Computed values

| Crystal | System | Theory | Remark | Result |
|---|---|---|---|---|
| AlN | Mn$_{\mathrm{Al}}$ defect, q = +2, S = 2/2, without phonon–carrier scattering, n$_{def}$ = 1×10²⁰ cm⁻³ | r2SCAN + T-matrix and Boltzmann transport | this method missed its lab check on dopants that give free carriers; the defect's scattering is probably a little low; leaves out scattering by the defect's spin or reorientation | 300 K lattice thermal conductivity k$_{⊥c}$ 198 W m⁻¹ K⁻¹; κ$_{ph}$(300 K) along c 182 W m⁻¹ K⁻¹ |
| a-SiO$_2$ with an OH site density of 4.1 sites/nm² | reaction O-H* + MoO2Cl2 → O-MoO2Cl* + HCl at a full inhibitor layer of butanoic acid (bound by nPrCOOH + OH* → C4H7O2* + H2O; 3.4 per nm²), less one molecule per cell,, supercell area of 1.45 nm² | optB88-vdW//r2SCAN+rVV10 | not checked against measurements; one patch of a glass that a learned potential made; the slab has a lower form | transition-state energy referenced to the reactants at infinite separation -0.34 eV; energy barrier with respect to the adsorbed state 0.50 eV; E(adsorbed products) − E(separated reactants) -0.52 eV; ΔE$_{rxn}$ (separated reactants → separated products) -0.25 eV |